triclinic In$_{4}$Pd$_{7}$Pt (No. 2) by vdW-DF-cx (remark: doubtful: it includes the strain energy of another functional's geometry) => excess enthalpy over a mechanical mixture of C2/m Pd$_{2}$In and C2/m Pt$_{2}$In 1.122 meV/atom